Q: What does PBEsol give for the Cl adatom on the (100) surface of Cu in #225 (stepped (9 -1 1) surface without reconstruction, 11.4 Å terraces, step edges parallel to [011], one Cl for every 7.6 Å of step, at the terrace center and 4-fold coordinated by terrace Cu)?
A: The height relative to the unrelaxed terrace is 1.59 Å and the shortest chlorine-copper distance is 2.41 Å.